Calculated properties

reaction C2H4N3⁺(aq) ⇌ C2H3N3(aq) + H⁺(aq), ligand, in any protonation state: 1,2,3-triazole by DLPNO-CCSD(T)/CBS//B3LYP-D4 plus ωB97M-V/SMD solvation with no outer waters and a literature proton hydration energy (remark: the same calculation in ωB97M-V/SMD missed its lab check; the method's mean absolute error on like measurements is 3.2 log units) → pK_a at 25 °C -1.5
monoanion [MoO2(C2O4)(OH)(H2O)]⁻ in water solution, octahedral, singlet, ligand bound by 2 carboxyl O; ligand, in any protonation state: oxalate by ωB97M-V/SMD//B3LYP-D4 with 12 explicit outer waters → sum of IAO charges on the outer-shell water molecules -0.09 e
amorphous In-Ga-Zn-O (In:Ga:Zn = 1:1:2), Zn atom (bonded to 4 O; 3.52 Å from the defect) at interstitial H (charge -1; as a hydroxyl; nearest metals Zn at 2.5 Å, Zn at 2.6 Å, Ga at 2.9 Å, In at 3.4 Å and Ga at 3.5 Å) by HSE06 on r2SCAN geometries (remark: such values missed their lab check; a learned potential made the glass; metals trap two of the electrons, and in HSE06 such forms are almost never as stable as charge +1) → ⁶⁷Zn quadrupole coupling C_Q (eQV_zz/h) -14.5 MHz
Σ51 (117)/[1-10] symmetric tilt boundary of FCC Al by RPBE (remark: not checked against measurements; the cut leaves faces that lie above the crystal's plain ones) → interfacial work of separation 1.41 J/m2
third transition state in the aqueous cleavage of the Ge-H bond of GeH3-H by OH⁻, 3 further explicit waters, etchant at 1 mol/L, associative path; at this point: H transfer by B3LYP-D4/C-PCM → distance between the central Ge and the leaving H 3.404 Å, modulus of the imaginary frequency ω_i 944 cm⁻¹
Si-doped monoclinic HfO2 (P21/c) with 6.25% of cation sites substituted, in-plane cell vectors of the polar phase's (111) plane scaled by +1% biaxial strain, own orientation of lowest energy, one special quasi-random Hf30Si2O64 cell by PBEsol (remark: not checked against measurements; the monoclinic phase is strongly distorted) → energy relative to the polar orthorhombic Pca2_1 film 13.7 meV per formula unit
gas-phase dissociation SnMe3I⁺ → SnMe2I⁺ + CH3 by ωB97M-V//ωB97X-D3(BJ) (remark: not checked against measurements) → 0 K dissociation energy 1.15 eV
surface reaction TaBr5* + SiI3* ⟶ TaBr4* + SiBrI3* on the Si-terminated TaSi2(10-12) slab by harmonic transition-state theory on r2SCAN+rVV10//rev-vdW-DF2 (remark: the same calculation in rev-vdW-DF2 missed its lab check on barriers; the barrier may be far too high, as the path may not begin at the reactant's lowest pose; only an estimate, as no saddle converged) → common logarithm of the rate constant of the forward reaction in s⁻¹ per site, at 200 °C and unit coverages 1.6, common logarithm of the rate constant of the forward reaction in s⁻¹ per site, at 300 °C and unit coverages 3.6, common logarithm of the rate constant of the forward reaction in s⁻¹ per site, at 400 °C and unit coverages 5.0, log10 of the site-normalized backward rate constant in s⁻¹ at unit coverages, 300 °C 8.3
aqueous half-reaction [Ir(OH)4(H2O)2] + H⁺ + e⁻ ⇌ [Ir(OH)3(H2O)3] by r2SCAN-D4/SMD//B3LYP-D4 with no outer waters (remark: the same calculation in ωB97M-V/SMD missed its lab check; the method's mean absolute error on like measurements is 0.26 V) → standard redox potential (vs. SHE) 0.16 V
gas-phase reaction Si(OiPr)4 + H2O → Si(OH)(OiPr)3 + iPrOH by r2SCAN-D4//PBE0-D3(BJ) (remark: not checked against measurements; the barrier from the reactants' complex may be much higher) → enthalpy of activation, ΔH‡, at T = 298 K for a single step, with separated reactants as the zero of enthalpy 79.6 kJ mol⁻¹
non-polar orthorhombic (Pbcn) HfO2 with Te on 3.12% of the cation sites, stress-free, one quasi-random Hf31TeO64 cell by r2SCAN+rVV10 (remark: not checked against measurements) → shortest pseudocubic lattice parameter 4.915 Å, intermediate edge length of the pseudocubic cell 5.211 Å, longest cell edge in the pseudocubic setting 5.710 Å
the reaction Al(Me-amd)(CH3)2* → Al(CH3)2* + Me-amd* on Ni(111), Me-amd: N,N'-dimethylacetamidinate by r2SCAN+rVV10//rev-vdW-DF2 (remark: this method puts whole depositions too far uphill) → surface reaction energy ΔE, each adsorbate in its own cell 0.16 eV
dissociation of adsorbed AlH(CH3)2Cl into adsorbed Al(CH3)2Cl and H on the Al/Co-terminated CoAl(110) surface by harmonic transition-state theory on RPBE//rev-vdW-DF2 (remark: the barrier may be too low, as DFT didn't follow the whole path) → 200 °C forward rate constant, log10(k/s⁻¹) 8.9, 300 °C forward rate constant, log10(k/s⁻¹) 9.5, 400 °C forward rate constant, log10(k/s⁻¹) 9.9, log10 of the site-normalized backward rate constant in s⁻¹ at unit coverages, 300 °C 6.4
amorphous In-Ga-Zn-O (In:Ga:Zn = 2:1:1), Ga atom (bonded to 4 O at 1.80 to 1.90 Å), melt-quench model no. 5, without defects by r2SCAN (remark: such values missed their lab check; a learned potential made the glass) → gallium-71 quadrupolar coupling C_Q 25.0 MHz, η_Q 0.17
clean Ir(111) surface, etch step CH3F(g) → CH3 (on 1 Ir) + F (on 1 Ir) (CH3F breaking its C-F bond), 1.02 nm² supercell by r2SCAN+rVV10 (remark: not checked against measurements) → reactant adsorption energy before reaction (negative means binding) -0.34 eV, ΔE_rxn (separated reactants → product) -0.77 eV
gas-phase dissociation MoCl5(NHMe2)⁻ → MoCl4(NHMe2)⁻ + Cl by ωB97M-V//ωB97X-D3(BJ) (remark: not checked against measurements; far from the other functionals) → 0 K dissociation energy 2.88 eV
monoclinic indium gallium zinc oxide [P2/m, monoclinic], Cr_Ga defect, Ga and Zn ordered in rows, charge 0, spin 3/2, about Cs symmetry, nucleus: In with 6 O at 2.15 to 2.21 Å, 3.63 Å from the atom with the most spin, mean of 2 alike by r2SCAN on HSE06 geometries → spin-up minus spin-down electron count in the atom's Voronoi cell 0.003 electrons
gaseous ReO2H, name: hydridodioxorhenium by r2SCAN-D4//ωB97X-D3(BJ) (remark: not checked against measurements) → E(neutral) − E(anion) at the anion's equilibrium geometry 2.44 eV
diamond cubic Si [Fd-3m], As on Si's site next to N on Si's site, in its lowest form at each charge by r2SCAN → lowest eigenvalue of the elastic dipole tensor in charge state 0 (positive for lattice expansion) -19.0 eV, P_2 (q = 0), elastic dipole tensor eigenvalue with P_1 ≤ P_2 ≤ P_3 (positive for expansion) -19.0 eV, largest principal value of the elastic dipole tensor in charge state 0 (positive for lattice expansion) 4.4 eV
amorphous In-Zn mixed oxide with a molar In-to-Zn ratio of 1:2, O atom (bonded to 3 In and 1 Zn; 3.26 Å from the defect) at an O vacancy (charge +2; the missing O was bonded to 3 In and 1 Zn; nearest metals In at 2.3 Å, Zn at 2.5 Å, In at 2.7 Å, In at 3.2 Å and In at 3.3 Å) by LAK on r2SCAN geometries (remark: such values missed their lab check; a learned potential made the glass) → ¹⁷O NMR quadrupolar coupling parameter C_Q 1.86 MHz
an isolated pair of neutral B and Nb atoms, lowest electronic state found, relative to the separate atoms by scalar-relativistic ωB97M-V (remark: not checked against measurements) → V(r = 1.5 Å) -0.946 eV, V(r = 1.6 Å) -2.023 eV
clean a-HfO2 slab, surface Hf atom (bonded to 6 O; 1.3 Å below the surface's top heavy atom; one of 2 alike) by HSE06 ΔSCF on r2SCAN+rVV10 geometries (remark: its lab check passed, but had no case like this; one small patch, and a learned potential made the glass; its calibration, in a metal, may not carry over; less sure for a transition metal in a compound) → Hf 4f7/2 BE (vs. E_vac, one-point calibration to experiment) 21.32 eV
theta-aluminium oxide [C2/m, monoclinic], Cu_i diffusion, path: the lowest for long-range travel along one line, charge +1 by r2SCAN (remark: not checked against measurements) → E_m(ΔV/V_0 = -1.5%, hydrostatic strain) 0.063 eV, E_m(ΔV/V_0 = +1.5%, hydrostatic strain) 0.079 eV, activation energy for migration under -2% biaxial strain in the (001) plane 0.054 eV, activation energy for migration under +2% biaxial strain in the (001) plane 0.090 eV, E_m under [100] uniaxial stress at -1% strain 0.072 eV, E_m under [100] uniaxial stress at +1% strain 0.068 eV
amorphous In-Zn mixed oxide with a molar In-to-Zn ratio of 1:1, O atom (neighbours Zn at 1.92 Å (which has 4 O), Zn at 2.09 Å (4 O), In at 2.25 Å (6 O), In at 2.36 Å (6 O)), defect-free, melt-quenched sample 1, broadened by 1 eV, energy scale aligned to the experimental peak of ZnO by r2SCAN with half a core hole (remark: not checked against measurements; a learned potential made the glass) → O K-edge absorption cross section at the 1st of 3 peaks 1.10 Mb, O K-edge XAS intensity at the top of peak 2 of 3 (as a cross section) 0.82 Mb, absolute height of the 3rd of 3 oxygen K-edge absorption peaks 0.45 Mb